Q: What does MS-B86bl give for SnSi3Ge4 [Pm] (remark: doubtful: it includes the strain energy of another functional's geometry)?
A: The mixing energy relative to SnGe and SiGe in the Pmna structure is 42.37 meV/atom.